{"formula": "HCHO* → CH2* + O* step on ruthenium(0001) carrying 3.1 preadsorbed N,N'-dimethylacetamidinate (Me-amd) ligands per nm²", "case": "1.59 nm² cell, Me-amd: N,N'-dimethylacetamidinate", "xc": "harmonic transition-state theory on rev-vdW-DF2", "remark": "this method missed its lab check on clean surfaces' barriers; any barrier to entering the layer is left out", "log10 of the reactive sticking probability at 300 °C, assuming no blocking by the layer": -1.7}
{"formula": "bond cleavage in Si2H6* to yield SiH3SiH2* and H* on Mo(110) with an acetylacetonate adlayer of 2.3 ligands nm⁻²", "case": "1.75 nm² cell, acac: acetylacetonate", "xc": "harmonic transition-state theory on RPBE//rev-vdW-DF2", "remark": "the layer has a lower arrangement that the search missed; further bonds break past the saddle", "log10 of the reactive sticking probability at 300 °C, assuming no blocking by the layer": -2.8}
{"formula": "HI* → H* + I* on CH2CHCH2-precovered Ir(111) (2.9 CH2CHCH2/nm²)", "case": "1.03 nm² cell", "xc": "harmonic transition-state theory on rev-vdW-DF2", "remark": "this method missed its lab check on clean surfaces' barriers; any barrier to entering the layer is left out; no saddle, as the path falls straight to the products", "log10 of the reactive sticking probability at 300 °C, assuming no blocking by the layer": 0.0}
{"formula": "splitting of surface-bound CH3OH into surface-bound CH2OH and one hydrogen adatom on rhodium (111) precovered with methylcyclopentadienyl at an areal density of 1.9 nm⁻²", "case": "1.57 nm² cell", "xc": "harmonic transition-state theory on r2SCAN+rVV10//rev-vdW-DF2", "remark": "the same calculation in rev-vdW-DF2 missed its lab check on clean surfaces' barriers; any barrier to entering the layer is left out; the slab's lower magnetic state isn't used", "log10 of the reactive sticking probability at 300 °C, assuming no blocking by the layer": -2.3}